Calculated properties

formula, symmetry, case, theory, VBM depth below vacuum [eV]
monoclinic ZnMgBr4, C2/m, "sheet, layer count 3", HSE06@PBE, 7.94
Ga2Al2SiO8, C2/m, "(001) surface, 7.5 Å film", PBE, 6.62